Computed values

Q: What does r²SCAN+rVV10 give for adsorption structure of Mo(C6H6)2 on bare, non-hydroxylated α-MoO3(010) (molecular adsorbate, areal density 0.77 nm⁻²) (remark: the gap nearly closes, so it's sensitive to the cell and method; at best metastable, as a reacted form is lower in r2SCAN+rVV10)?
A: The shortest non-bonded adsorbate Mo to surface O distance is 3.75 angstrom.

Q: What does r²SCAN+rVV10 give for MoCl5 on bare low-quartz SiO2(0001) with siloxane bridges (molecular adsorbate, areal density 0.70 nm⁻²)?
A: The shortest non-bonded adsorbate Mo to surface O distance is 3.56 angstrom and the largest Mo-Cl bond length change, adsorbed minus free molecule is 0.050 angstrom.